Simulation summary

According to r²SCAN+rVV10, C6H34B20N2O2 (space group P-1) has an electrons per atom (filled shells, O 2p) of 4.6, a band centre from the valence band top (filled shells, O 2p) of -3.62 eV, an electrons per atom (filled shells, N 2p) of 4.2 and a band centre from the valence band top (filled shells, N 2p) of -7.18 eV. At the r2SCAN meta-GGA level, CePt4B (space group P6/mmm) shows an electrons per atom (filled shells, Ce 5d) of 2.0, a band centre from the Fermi level (filled shells, Ce 5d) of -3.57 eV, an electrons per atom (filled shells, Ce 4f) of 1.1, a band centre from the Fermi level (filled shells, Ce 4f) of -0.49 eV, an electrons per atom (filled shells, Pt 5d) of 8.9 and a band centre from the Fermi level (filled shells, Pt 5d) of -3.76 eV. At the r2SCAN meta-GGA level, MoNi12In3 (space group P4/mmm) shows an electrons per atom (filled shells, In 5p) of 2.5 and a band centre from the Fermi level (filled shells, In 5p) of -4.10 eV. According to r2SCAN meta-GGA, ScMn6Sn2Ge4 (space group P6/mmm) has an electrons per atom (filled shells, Sn 5p) of 2.7, a band centre from the Fermi level (filled shells, Sn 5p) of -4.05 eV, an electrons per atom (filled shells, Ge 4s) of 1.5, a band centre from the Fermi level (filled shells, Ge 4s) of -8.94 eV, an electrons per atom (filled shells, Ge 4p) of 3.1 and a band centre from the Fermi level (filled shells, Ge 4p) of -3.39 eV. At the r²SCAN+U+rVV10 level, FeBAs2O6 (space group C2/c) shows an electrons per atom (filled shells, As 4p) of 1.7, a band centre from the valence band top (filled shells, As 4p) of -4.32 eV, an electrons per atom (filled shells, O 2p) of 5.0 and a band centre from the valence band top (filled shells, O 2p) of -3.57 eV. At the r2SCAN meta-GGA level, La2RhIrAs2O2 (space group P-4m2) shows an electrons per atom (filled shells, La 5d) of 1.4, a band centre from the Fermi level (filled shells, La 5d) of -4.59 eV, an electrons per atom (filled shells, La 4f) of 0.2, a band centre from the Fermi level (filled shells, La 4f) of -3.66 eV, an electrons per atom (filled shells, Rh 4d) of 8.2 and a band centre from the Fermi level (filled shells, Rh 4d) of -3.53 eV. At the r²SCAN+rVV10 level, K2UI8 (space group C2/m) shows an electrons per atom (filled shells, K 3p) of 6.0, a band centre from the valence band top (filled shells, K 3p) of -13.48 eV, an electrons per atom (filled shells, U 6d) of 2.4, an electrons per atom (filled shells, U 5f) of 2.9, a band centre from the valence band top (filled shells, U 5f) of -0.59 eV and an electrons per atom (filled shells, I 5p) of 5.3. At the r²SCAN+rVV10 level, CaCuMnTe3 (space group P2_1/m) shows an electrons per atom (filled shells, Te 5p) of 4.9 and a band centre from the Fermi level (filled shells, Te 5p) of -2.75 eV.